hybrid DFT (HSE06) predicts that amorphous Ge–As–Te (17 at.% Ge, 19 at.% As and 64 at.% Te) (remark: a learned potential made the glass) has a theoretical gap without tail states of 1.39 eV.
r²SCAN+rVV10 gives amorphous Si-Zr-Ca-O-N (cation ratio Si:Zr:Ca = 65:25:10, N/(N+O) = 0.44) (remark: a learned potential made the glass) a density of 3.535 g/cm³, a Young's modulus E of 130 GPa, an average cation CN of 4.72, a mean nearest-neighbour bond distance of 1.941 Å and a formation energy relative to the pure elements of -2.28 eV/atom.
r²SCAN+rVV10 predicts that amorphous Si0.57La0.37Ge0.06Ox (remark: a learned potential made the glass) has a density of 4.178 g/cm³, a Young's modulus E of 69.8 GPa, an average cation CN of 5.17, a mean nearest-neighbour bond distance of 2.092 Å and a formation energy relative to the pure elements of -3.22 eV/atom.
r²SCAN with HSE06's shift predicts that amorphous Hf69Sc31 oxynitride with 23% N (remark: a learned potential made the glass) has a theoretical E_g (Tauc) of 3.84 eV and a real part of the refractive index at 633 nm of 2.267.
r²SCAN with HSE06's shift gives amorphous Sn–Ge–Si–Te (12 at.% Sn, 29 at.% Ge, 9 at.% Si and 50 at.% Te) (remark: a learned potential made the glass) a real part of the refractive index at 1550 nm of 4.360.
r²SCAN with HSE06's shift gives amorphous Al0.56B0.37Si0.07Ox (remark: a learned potential made the glass) a theoretical E_g (Tauc) of 6.37 eV and a real part of the refractive index at 633 nm of 1.589.
r²SCAN with HSE06's shift predicts that amorphous Si38Al26B21Ca15 oxide (remark: a learned potential made the glass) has a theoretical E_g (Tauc) of 6.87 eV and a real part of the refractive index at 633 nm of 1.551.
DFT (r2SCAN) gives amorphous Si0.54B0.35P0.11Ox (remark: a learned potential made the glass) a static relative permittivity ε_r of 3.74.
r²SCAN+D3 predicts that amorphous Ge–As–Se (11 at.% Ge, 42 at.% As and 47 at.% Se) (remark: a learned potential made the glass) has an energy of formation (E_form) of -0.0408 eV/atom.
DFT (r2SCAN) gives amorphous In0.68Si0.19W0.13Ox (remark: a learned potential made the glass) a static relative permittivity ε_r of 13.8.
r²SCAN+rVV10 gives amorphous Ge–As–Se (17 at.% Ge, 22 at.% As and 61 at.% Se) (remark: a learned potential made the glass) a density of 4.264 g/cm³, a Young's modulus E of 15.4 GPa, an average coordination number Z of 2.56, a mean nearest-neighbour bond distance of 2.406 Å and a formation energy relative to the pure elements of -0.118 eV/atom.
DFT (r2SCAN) predicts that amorphous Ga–Te (19 at.% Ga and 81 at.% Te) (remark: a learned potential made the glass) has a static relative permittivity ε_r of 28.7.
DFT (r2SCAN) gives amorphous Ta0.7Te0.3Ox (remark: a learned potential made the glass) a static relative permittivity ε_r of 20.3.
r²SCAN+D3 gives amorphous Ge–As–Te (25 at.% Ge, 16 at.% As and 59 at.% Te) (remark: a learned potential made the glass) an energy of formation (E_form) of 0.0673 eV/atom.
r²SCAN with HSE06's shift predicts that amorphous Zr0.5Hf0.25Y0.25Ox (remark: a learned potential made the glass) has a theoretical E_g (Tauc) of 5.25 eV and a real part of the refractive index at 633 nm of 2.124.
DFT (r2SCAN) predicts that amorphous Si–Sb–Se (19 at.% Si, 27 at.% Sb and 54 at.% Se) (remark: a learned potential made the glass) has a static relative permittivity ε_r of 14.6.